First-principles data

With rSCAN, we obtain for BaCaZr2O6 [Fm-3m] an electron band mass of 0.52 m₀.
With MACE-MPA-0 (machine-learned potential), we obtain for Mn2TeO6 [P42/mnm] (-3% uniaxial strain along [110]) an energy difference ΔE with respect to the unstrained lattice of 5.413 meV/atom and an applied uniaxial stress (σ > 0 for tension) of -4.453 GPa.
With LDA, we obtain for CuSn2CdO4 [Pm] a formation enthalpy of -1.19 eV atom⁻¹.
With PBEsol, we obtain for GeHf5N8 [I-4] (ε_biax = -1% in the (001) plane) a calculated minimum direct band gap of 1.672 eV.